Calculated properties

crystal & space group & system & method & remark & result \\
\hline
lithium magnesium zirconium selenide Li$_2$MgZrSe$_4$ & P2/m & - & PET-MAD-S 1.6 (machine-learned potential) & - & shear modulus (Hill average) 29.95 GPa; Young's modulus (Hill average) 74.00 GPa; Poisson's ratio (Hill average) 0.236; longitudinal speed of sound in a polycrystal 4.391 km/s; transverse speed of sound in a polycrystal 2.582 km/s; elastic Debye temperature 310.9 K \\
Au-Ag-In compound Au$_6$Ag$_5$In & - & (001) thin film, film thickness ca. 12 Å, Miller indices {110} in the underlying tetragonal lattice, Hg substitution at the outermost Au positions & PBEsol & doubtful & work function 4.39 eV \\
lead cadmium zinc selenide PbCd$_2$ZnSe$_4$ & Cm & - & PET-MAD-S 1.6 (machine-learned potential) & - & energy of formation -0.68 eV per atom \\
Fe-Pd compound Fe$_2$Pd$_7$ & Fmmm & (0 1 0) surface, t$_{film}$ = 11.3 Å & HSEsol & - & work function 4.77 eV \\